Computed values

[DFT-r2SCAN] Ag5Au6Zn in C2/m, No. 12: nearest neighbours (Au–Zn) = 2.81 Å, nearest neighbours (Ag–Au) = 2.83 Å, nearest neighbours (Ag–Ag) = 2.89 Å
[DFT-r2SCAN] Mg2Pd13 in P-1, No. 2: nearest neighbours (Mg–Pd) = 2.71 Å, nearest neighbours (Pd–Pd) = 2.74 Å
[r2SCAN+U+rVV10] CsCdVCl6 in C2: nearest neighbours (V–Cl) = 2.39 Å, nearest neighbours (Cd–Cl) = 2.61 Å, nearest neighbours (Cs–Cl) = 3.41 Å
[DFT-r2SCAN] NaLi3V4O12 in C2, No. 5: nearest neighbours (V–O) = 1.64 Å, nearest neighbours (Li–O) = 1.92 Å, nearest neighbours (Na–O) = 2.30 Å
[DFT-r2SCAN] CuPtSbS3 in P2_12_12_1, No. 19: nearest neighbours (Cu–S) = 2.26 Å, nearest neighbours (Pt–S) = 2.32 Å, nearest neighbours (Sb–S) = 2.56 Å
[r2SCAN+rVV10] C12H8FN3 in P-1: nearest neighbours (C–H) = 1.08 Å, nearest neighbours (C–N) = 1.30 Å, nearest neighbours (C–F) = 1.35 Å, nearest neighbours (N–N) = 1.35 Å, nearest neighbours (C–C) = 1.37 Å
[DFT-r2SCAN] Sc4IrAl12 in Im-3m, No. 229: nearest neighbours (Ir–Al) = 2.41 Å, nearest neighbours (Al–Al) = 2.74 Å, nearest neighbours (Sc–Al) = 2.96 Å
[DFT-r2SCAN] Ba2MgF6 in P2_1/c, No. 14: nearest neighbours (Mg–F) = 1.96 Å, nearest neighbours (Ba–F) = 2.62 Å
[DFT-r2SCAN] La5Sn2As in I4/mcm, No. 140: nearest neighbours (Sn–Sn) = 3.09 Å, nearest neighbours (La–Sn) = 3.25 Å, nearest neighbours (La–As) = 3.42 Å
[DFT-r2SCAN] CaLa12Co6 in Im-3, No. 204: nearest neighbours (Co–Co) = 2.27 Å, nearest neighbours (La–Co) = 2.74 Å, nearest neighbours (Ca–La) = 3.88 Å
[DFT-r2SCAN] Na3Ca2RuO6 in C2/m: nearest neighbours (Ru–O) = 1.99 Å, nearest neighbours (Ca–O) = 2.31 Å, nearest neighbours (Na–O) = 2.34 Å
[DFT-r2SCAN] Sc8As3SeS4 in R-3m, No. 166: nearest neighbours (Sc–S) = 2.60 Å, nearest neighbours (Sc–As) = 2.68 Å, nearest neighbours (Sc–Se) = 2.75 Å
[DFT-r2SCAN] CuV2Se2S2 in F-43m, No. 216: nearest neighbours (Cu–S) = 2.24 Å, nearest neighbours (Cu–Se) = 2.34 Å, nearest neighbours (V–S) = 2.36 Å
[r2SCAN+rVV10] Sc2O2IBr in C2/m, No. 12: nearest neighbours (Sc–O) = 2.07 Å, nearest neighbours (Sc–Br) = 2.68 Å, nearest neighbours (Sc–I) = 3.22 Å
[DFT-r2SCAN] SrAgVO4 in P21/m: nearest neighbours (V–O) = 1.70 Å, nearest neighbours (Ag–O) = 2.41 Å, nearest neighbours (Sr–O) = 2.45 Å
[DFT-r2SCAN] RbCrPuO6 in P21: nearest neighbours (Cr–O) = 1.63 Å, nearest neighbours (Pu–O) = 1.78 Å, nearest neighbours (Rb–O) = 2.78 Å
[DFT-r2SCAN] LaEu4O5 in I4/mmm, No. 139: nearest neighbours (Eu–O) = 2.49 Å, nearest neighbours (La–O) = 2.53 Å
[r2SCAN+U+rVV10] Cs2MoBr5Cl in Fmm2, No. 42: nearest neighbours (Mo–Cl) = 2.38 Å, nearest neighbours (Mo–Br) = 2.55 Å, nearest neighbours (Cs–Br) = 3.69 Å
[r2SCAN+U] Cs2Co3CrF12 in R-3m, No. 166: nearest neighbours (Cr–F) = 1.91 Å, nearest neighbours (Co–F) = 1.97 Å, nearest neighbours (Cs–F) = 3.15 Å
[DFT-r2SCAN] Zr4As3 in I-43d: nearest neighbours (Zr–As) = 2.71 Å
[DFT-r2SCAN] Y5In3 in Cmmm, No. 65: nearest neighbours (Y–In) = 3.14 Å, nearest neighbours (Y–Y) = 3.37 Å
[DFT-r2SCAN] Ba2AuAl3 in Fmmm, No. 69: nearest neighbours (Au–Al) = 2.57 Å, nearest neighbours (Ba–Au) = 3.60 Å, nearest neighbours (Ba–Al) = 3.62 Å
[DFT-r2SCAN] Nb4ZnB in P4/mcc, No. 124: nearest neighbours (Nb–B) = 2.44 Å, nearest neighbours (Zn–Zn) = 2.52 Å
[r2SCAN+rVV10] Cs2ThIBr5 in I4mm, No. 107: nearest neighbours (Th–Br) = 2.83 Å, nearest neighbours (Th–I) = 3.07 Å, nearest neighbours (Cs–Br) = 3.96 Å